* gas-phase dissociative electron attachment e⁻ + Rh(hfac)(cod) → Rh(cod)⁻ + hfac, cod: 1,5-cyclooctadiene, hfac: hexafluoroacetylacetonato: B2GP-PLYP-D3(BJ)//ωB97X-D3(BJ) (remark: not checked against measurements; a ground state's spin is unsure) thermodynamic threshold (T = 0 K) 4.68 eV
* clean RuAl(110), surface Ru atom (bonded to 6 Al and 4 Ru, and to O of the adsorbate; 0.1 Å above the adsorbate-free surface's top heavy atom) beside intact adsorbed WOCl4, adsorbed at an areal density of 1.00/nm²: PBEsol ΔSCF on r2SCAN+rVV10 geometries (remark: its lab check passed, but had no case like this; its calibration, in a metal, may not carry over; at best metastable, as a reacted form is lower) Ru 3d5/2 BE (vs. EF, one-point calibration to experiment) 278.73 eV
* coincidence interface of Si-terminated NiSi2(111) with Ti-terminated TiN(111), 7:12 surface unit cells, twist angle 10.9°, in-plane strain in TiN of -2.8% and -2.8%: r2SCAN+rVV10 (remark: not checked against measurements; an idealized interface) W_sep, cleavage plane in NiSi2 behind its interfacial layer 2.63 J/m^2
* amorphous In-Ga-Zn oxide (In:Ga:Zn = 2:2:1), O atom (of a hydroxyl; neighbours Ga at 1.93 Å (which has 5 O), In at 2.19 Å (6 O); H at 1.001 Å; 1.0 Å from the defect) at interstitial H (charge -1; as a hydroxyl; nearest metals Ga at 2.3 Å, In at 2.5 Å, In at 2.7 Å, In at 2.9 Å and Zn at 3.2 Å): r2SCAN ΔSCF (remark: a learned potential made the glass; metals trap two of the electrons, and in HSE06 such forms are almost never as stable as charge +1; without the cell's charged background, about 0.2 eV higher per unit of positive charge) O 1s core-level binding energy shift relative to the O average in the defect-free film 0.51 eV
* otherwise H-covered Si(001)-2×1 with rebonded SB steps, reaction Si2H6(g) → Si2H5* + H* (dissociative adsorption) at the two atoms of the upper terrace's last dimer (bare Si and bare Si), 4.73 nm² cell: transition-state theory on HSE06-D3(BJ)//r2SCAN+rVV10 with a CCSD(T) cluster correction (remark: r2SCAN+rVV10 missed its lab check on barriers; a bare dimer is flat rather than buckled in some state) log10 of the reaction rate per free site in s⁻¹ from the gas at 1 Torr and 400 °C 1.5, log10 of the reaction rate per free site in s⁻¹ from the gas at 1 Torr and 600 °C 1.5, log10 of the reaction rate per free site in s⁻¹ from the gas at 1 Torr and 800 °C 1.6, log10 of the reaction rate per free site in s⁻¹ from the gas at 1 Torr and 1000 °C 1.7
* zinc-blende AlAs (F-43m), magnesium in an interstitial position, charge state +2: HSE direction-independent on-site spring constant k of magnesium 8.0 eV/Å²
* the reaction IrH(PF3)4(g) + 9/2 N2O(g) → Ir(s) + 4 POF3(g) + 9/2 N2(g) + 1/2 H2O(g): r2SCAN+rVV10//rev-vdW-DF2 (remark: this method missed its lab check, putting depositions too far uphill) reaction energy from total electronic energies -12.57 eV, Gibbs reaction energy at 200 °C, all gases at 1 bar each -15.11 eV, Gibbs reaction energy at 300 °C, all gases at 1 bar each -15.60 eV, Gibbs reaction energy at 400 °C, all gases at 1 bar each -16.08 eV
* reduced-density amorphous InGaZnO4 (ρ = 5.24 g cm⁻³), O atom (neighbours Zn at 1.96 Å (which has 4 O), Ga at 1.97 Å (4 O), Zn at 2.12 Å (3 O), In at 2.32 Å (4 O); 3.11 Å from the defect) at an O vacancy (charge +1; the missing O was bonded to 1 In and 3 Zn; nearest metals In at 1.9 Å, Zn at 2.3 Å, Zn at 2.3 Å, Zn at 2.5 Å and Ga at 3.8 Å): LAK on r2SCAN geometries (remark: not checked against measurements; a learned potential made the glass; this form is never the stable one in HSE06) one-third of the trace of the ¹⁷O hyperfine tensor -120 MHz, principal value of A(¹⁷O) with the smallest magnitude -106 MHz, ¹⁷O hyperfine tensor eigenvalue of second-largest magnitude -106 MHz, principal ¹⁷O hyperfine coupling constant of largest magnitude -147 MHz